DFT results

| formula | space group | lab value | theory | remark | E_f [eV/atom] |
|---|---|---|---|---|---|
| Ir2 Pd3 Ru1 Zn6 | Cmmm | - | optPBE-vdW | - | -0.30 |
| Al3 Au1 Fe1 Mn1 | I4/mmm | - | DFT-HSE06 | doubtful: it relaxed to a cell whose proportions differ from the given one's by over 8% | -0.15 |
| Hg2 Se1 Te2 Zn1 | Cm | - | PET-OMat-S (machine-learned potential) | - | -0.29 |
| Ag1 Hf1 Pd1 Zn1 | F-43m | - | r2SCAN+rVV10 | - | -0.34 |
| C1 N1 Nb1 Ru1 | Amm2 | - | DFT-HSE06 | - | -0.12 |
| Ag1 H6 Ir1 K1 Rb1 | F-43m | - | PET-OMat-S+D3(BJ) (machine-learned potential) | - | -0.08 |
| In3 La1 Pd1 | I4mm | - | DFT-PBEsol | - | -0.58 |
| Ca1 Mg2 Pt2 | I4/mmm | - | DFT (LDA) | - | -0.77 |
| Ge3 S2 Se1 | Immm | - | MS1 | - | -0.12 |
| W2NbSi6 | Fmmm | - | optB88-vdW | doubtful: it includes the strain energy of another functional's geometry | -0.23 |
| As1 Ga6 P2 Sb3 | P3m1 | - | PET-OMat-S (machine-learned potential) | - | -0.20 |
| N3 V1 W2 | Cm | - | DFT-HSE06 | doubtful: it includes the strain energy of another functional's geometry | -0.51 |
| Cd4SnTe5 | R3m | - | MACE-MPA-0+D3(BJ) (machine-learned potential) | - | -0.27 |
| K1 Po2 Y1 | P6_3/mmc | - | vdW-DF-C09 | - | -1.22 |
| Br1 Fr2 I3 Tl2 | Pm | - | PET-MAD-S 1.6 (machine-learned potential) | - | -1.37 |
| Zr2Zn3Ge | Pmm2 | - | N12 | - | -0.45 |
| As3 Sc1 Se2 Te4 | R3m | - | DFT (LDA) | doubtful: it includes the strain energy of another functional's geometry | -0.38 |
| O2 Te1 | Aea2 | O2 Te1 (P41212): formation enthalpy = -78 kcal/mol (298 K) | RPA@r2SCAN | - | -0.74 |
| Ti2RhPtGa2 | P-6m2 | - | DFT (LDA) | - | -0.83 |
| Cr1 Nb4 | R-3m | - | MACE-MPA-0 (machine-learned potential) | - | 0.05 |
| La1 Lu1 P2 | R-3m | - | DFT-r2SCAN | - | -1.78 |
| B2 F8 Ta1 | C2/m | - | DFT-r2SCAN | doubtful: it includes the strain energy of another functional's geometry | -2.50 |
| O1 Rb1 Tl1 | R3m | - | DFT-PBEsol | - | -0.91 |
| ZrRuPdGa | F-43m | - | DFT-PBEsol | - | -0.61 |